Calculated properties

| Crystal | Case | Method | Remark | Result |
|---|---|---|---|---|
| interstitial-type O defect near the boundary of non-crystalline Al2O3 on non-crystalline InGa3Zn2O8 | 1.2 Å into the amorphous Al2O3 from interface 2, bonded to 1 Ga + 1 O + 1 Zn at charge +2, bonded to 2 Al + 1 Zn at charge -2 | TASK | one site in one model; a metastable level in HSE06; not converged with the cell's size; the same calculation in HSE06 missed its lab check | (0/-1) charge transition level above the VBM of amorphous InGa3Zn2O8 1.31 eV |
| oxygen vacancy (V_O) close to the interface between amorphous HfO2 and amorphous InGa3Zn2O8 | 0.7 Å into the amorphous InGa3Zn2O8 from interface 1, at a site bonded to 1 Ga + 1 Hf + 1 Zn | DFT-HSE06 | one site in one model; one charge is only metastable; the glass itself may hold the carrier; a nearby site is lower; a lower state of another sort isn't counted; not converged with the cell's size; a lower structure may be missing; this method missed its lab check | (+2/0) charge transition level above the VBM of amorphous InGa3Zn2O8 3.06 eV; energy from the +2/0 transition level up to the amorphous InGa3Zn2O8 CBM -0.20 eV; (+2/0) charge transition level above the VBM of amorphous HfO2 2.52 eV; energy from the +2/0 transition level up to the amorphous HfO2 CBM 3.04 eV |